DFT (PBEsol) predicts that a (11-20)-oriented surface of AuSb (R-3m) (8.2 Å film) has an electron work function of 4.6 eV.

r2SCAN meta-GGA gives a (1 0 0)-oriented surface of U2Ir2Sn (P4/mbm) (3.8 Å film) (remark: doubtful) an electron work function of 3.5 eV.

r2SCAN meta-GGA predicts that a (0 0 1)-oriented surface of Nb4O5 (P42/nmc) (9.6 Å film) has an electron work function of 4.2 eV.

r2SCAN meta-GGA predicts that a (10-10)-oriented surface of La6In2Al (P-62m) (14.6 Å film) has an electron work function of 2.7 eV.

r²SCAN+rVV10 gives a (10-10)-oriented surface of ScNiSn (P-62m) (12.3 Å film) an electron work function of 3.8 eV.

r²SCAN+SOC gives a (1 0 1)-oriented surface of WPd5Cu4 (P4/mmm) (11.0 Å film) an electron work function of 4.6 eV.

DFT (PBEsol) predicts that a (0 0 1)-oriented surface of Ir6NiGa5 (Immm) (12.7 Å film) has an electron work function of 5.1 eV.

DFT-LDA predicts that the (110) surface of Y4ZnAl3 (P4/mmm) (7.5 Å film) has an electron work function of 3.3 eV.

SG4 gives a (1 0 0)-oriented surface of Mg5HfAu6 (C2/m) (20.9 Å film) an electron work function of 4.0 eV.

r²SCAN+D3(BJ) gives a (1 0 0)-oriented surface of YSc4AlN6 (C2/m) (4.7 Å film) an electron work function of 3.0 eV.

DFT (PBEsol) gives a (0 0 1)-oriented surface of Cr3Co (Cmcm) (6.0 Å film) (remark: doubtful) an electron work function of 5.0 eV.

r2SCAN meta-GGA gives a slab cut parallel to the (001) plane of PtPd3Ag2 (about 8 Å thick (on the ordered crystal's own axes)) an electron work function of 4.7 eV.

r2SCAN meta-GGA predicts that the (100) surface of Sn2HgS3 (I4/mmm) (5.9 Å film) has an electron work function of 4.6 eV.

DFT (PBEsol) gives a (0 0 1)-oriented surface of LaNi4In6 (I-42m) (14.2 Å film) an electron work function of 4.3 eV.

DFT (PBEsol) gives a (0 0 1)-oriented surface of RuNi4 (Immm) (6.2 Å film) an electron work function of 4.3 eV.

DFT (PBEsol) gives a (11-20)-oriented surface of corundum-type Ti2O3 (7.6 Å film) an electron work function of 3.8 eV. As measured, Ti2O3 (R-3c) has a work function of 3.9 eV (single crystal, (10-12) face, UHV cleaved).